DFT results

Calculations on a neutral In-on-As antisite (site 1 of 5) in In4Al2As5Sb (P3m1) (36-atom cell) with rMS-RPBEl (remark: doubtful: the moment doesn't fit the electron count, so bands are partly filled on this k-mesh) yield a total magnetization of the cell of 1.111 μB and a maximum local spin moment of 0.155 μB.
Calculations on a neutral vacant Ca site (Va_{Ca}) in langasite-type Ca3Al3Si2TaO14 (46-atom supercell) with vdW-DF-cx yield a total magnetization of the cell of 2 μB and a maximum local spin moment of 0.418 μB.
With r2SCAN meta-GGA, we obtain for As on the S site (As_{S}) (next to 4 Cd) in ordered Cd0.8Zn0.2S (I-4) (substitution level 1/15) a total magnetization of the cell of 0.999 μB and a maximum local spin moment of 0.283 μB.
With HSE06 hybrid DFT, we obtain for Ge on the Al site (Ge_{Al}) (site 3 of 4) in ordered AlP0.5As0.5 (R3) (substitution level 1/16) a total magnetization of the cell of 1 μB and a maximum local spin moment of 0.109 μB.